Calculated properties

thermal ALD of HfN on Hf/N-terminated HfN(100) from HfI4, then H2, then NH3, doses: 10 Pa for 2 s then 100 Pa for 10 s then 100 Pa for 10 s, with 5 s purges by a mean-field microkinetic model on RPBE//rev-vdW-DF2 (worse than guessing on published processes) (remark: this model missed its lab check; the model lacks some of a nitride's states, so a lack of growth may be false; no growth of HfN; that may be false, as this functional puts deposition too far uphill) → net per-cycle Hf growth at 400 °C 0.094 atoms/nm², net per-cycle N growth at 400 °C 0.12 atoms/nm²